Calculated properties

We ran r2SCAN+rVV10 on ScTi₃As₂ (I4mm, No. 107) and found that its bulk modulus B_0 is 128 GPa. We ran r2SCAN on Ag2BeSnS4 (I-42m) and found that its r2SCAN high-frequency relative permittivity is 6.65. When diiron carbide (Fe₂C) (Pnnm, No. 58) is calculated with Meep, on r2SCAN+rVV10, the polarization extinction ratio (PER) of the wire grid at 193 nm is 21.2 dB and the TM transmittance of the wire-grid polarizer at 193 nm is 34 %. When Ca3Ac2Si4 (P21/c) is calculated with r2SCAN, the bulk modulus B_0 is 53 GPa. We ran r2SCAN+U on NiSn(BO3)2 (R-3) (remark: without scattering by spins) and found that its κ_L along a at 300 K (BTE, r2SCAN+U) is 18.34 W m-1 K-1, its b-axis κ_L at 300 K from the phonon BTE with r2SCAN+U is 18.34 W m-1 K-1, its r²SCAN+U Boltzmann transport lattice thermal conductivity κ_lat along [001] at 300 K is 14.62 W m-1 K-1, its largest eigenvalue of κ_lat (r2SCAN+U, phonon BTE, T = 300 K) is 18.34 W m-1 K-1 and its average lattice thermal conductivity of the isotopically pure crystal at 300 K (BTE, r2SCAN+U) is 17.83 W m-1 K-1. We ran r2SCAN on ZrCr₂ (Cmcm, No. 63) and found that its maximum on-site magnetic moment is 2.66 μ_B, its saturation magnetisation μ_0M_s is 0.02 T, its absolute spin polarisation at the Fermi level is 1 % and its energetic preference for ferromagnetism over the lowest-lying alternative ordering is -91 meV per magnetic atom. When ZrSnTe (P4/nmm) is calculated with r2SCAN, the volume per atom is 24.6 Å3/atom. We ran r2SCAN on Ti2ZnAl (P4/mmm) and found that its volume per atom is 15.8 Å3/atom. We ran isotropic Eliashberg theory in r2SCAN on Sc₄AsSe₃ (I4/mmm, No. 139) and found that its superconducting critical temperature T_c from the isotropic Eliashberg equations is 0.2 K. We ran Boltzmann equation in r2SCAN on CuAlTeSe (Cc, No. 9) and found that its r2SCAN BTE coherent share of κ_lat at 300 K is 1.25 %, its ratio of largest to smallest principal lattice thermal conductivity at 300 K from the phonon Boltzmann equation at the r²SCAN level is 1.23, its smallest eigenvalue of the κ_L tensor at 300 K (r2SCAN-BTE) is 6.03 W m-1 K-1, its average phonon broadening relative to mode frequency at 300 K from the BTE with the r2SCAN functional is 1.54 % and its κ_l,avg at T = 300 K (r²SCAN) is 6.74 W m-1 K-1. We ran rev-vdW-DF2 on Cs2CuO2 (I4/mmm) (remark: the magnetic order is undecided) and found that its maximum on-site magnetic moment is 0.35 μ_B, its saturation magnetisation μ_0M_s is 0.09 T, its absolute spin polarisation at the Fermi level is 100 % and its energetic preference for ferromagnetism over the lowest-lying alternative ordering is 0.0 meV per magnetic atom. When the ScPt₂In₂ (112̄0) surface (P3̄m1, No. 164) is calculated with r2SCAN+rVV10, the work function is 4.18 eV. When the wallisite TlPbCuAs₂S₅ (221) surface is calculated with r2SCAN+rVV10 (remark: perhaps lowered by a distortion), the surface energy per unit area is 0.37 J/m². When CsCl-type CaTl is calculated with r2SCAN+rVV10, the net spin moment is 0.00 μ_B/atom. When BaMgGe (P4/nmm, No. 129) is calculated with r2SCAN+rVV10, the modulus of rigidity (G) is 25 GPa and the tensile modulus is 62 GPa. We ran r2SCAN on Sr7TiN6 (Pbcn) and found that its density ρ is 4.63 g/cc, its decomposition energy ΔE_d (compound minus competing phases) is -1 meV atom⁻¹ and its cohesive energy per atom is 4.26 eV/atom.